Computed values

- LaSc4Au5 in P4/mmm: DFT-r2SCAN total DOS at the Fermi energy calculated with SOC 0.57 per eV per atom
- tetragonal ZnAgBaSb2 in I-4m2: r2SCAN+rVV10 total DOS at the Fermi energy calculated with SOC 0.33 per eV per atom